Computed values

## C4H12N2S2Zn in C2/c
r2SCAN+rVV10 results
nearest neighbours (N–H): 1.02 Å
nearest neighbours (H–C): 1.09 Å
nearest neighbours (C–S): 1.84 Å
nearest neighbours (N–Zn): 2.05 Å